When cubic ordered Ga₀.₇₅Al₀.₂₅N (space group P4̄3m) is calculated with DFT (PBEsol), the lattice constant a is 4.466 Å.

When the (110) tetragonal MoB surface (5.5 Å film) is calculated with DFT (PBEsol) (remark: doubtful: it includes the strain energy of another functional's geometry), the surface energy is 3.27 J/m².

When a neutral vacancy on the Ge sublattice in trigonal Si₂CGe (space group P3m1) (36-atom cell) is calculated with DFT (PBEsol), the density of states within about 0.4 eV of the Fermi level is 0.184 states/eV per atom.

When a neutral vacancy on the In sublattice in rhombohedral MgInAlO₄ (space group R3m) (28-atom cell, from the pure elements) is calculated with SevenNet-l3i5 (machine-learned potential), the defect formation energy is 8.00 eV.